YAl6BN8 in P3m1 / r²SCAN / mean electron mass 1.89 electron masses
CaZrSi2O7 in C2 / HSE (remark: doubtful) / mean electron mass 2.21 electron masses
rhombohedral CdAl4Sb4Te in R3m, rhombohedral / r²SCAN (remark: doubtful) / mean electron mass 0.33 electron masses
La4PtO8 in Cmmm, at 1.5 GPa / HSE / mean electron mass 0.51 electron masses
triclinic C16H10HgN4O2 in P-1, triclinic / DFT-LDA / mean electron mass 1.07 electron masses
rhombohedral ordered Rb0.5K0.5ClF6 in R-3, rhombohedral, +1% (11-20) biaxial strain / GGA-PBEsol (remark: doubtful) / mean electron mass 4.28 electron masses
tetragonal ordered Mg0.4Cd0.2Zn0.4Se in I-4m2, tetragonal / TASK / mean electron mass 0.23 electron masses
tetragonal Sr2LiAuO4 in P4/mmm, tetragonal / HSE / mean electron mass 0.94 electron masses
triclinic C34H20F4O2 in P-1, triclinic, at 1.5 gigapascals / HSE06+D3(BJ) (remark: doubtful) / mean electron mass 2.56 electron masses
monoclinic V2GaCl6 in C2/m, monoclinic / r2SCAN+rVV10 / mean electron mass 2.30 electron masses
Ba2SOCl2 in C2, on the lattice of Ca2SOCl2 / HSE12s / mean electron mass 0.86 electron masses
orthorhombic PtSeO4 in Cmcm, orthorhombic / DFT-LDA / mean electron mass 0.49 electron masses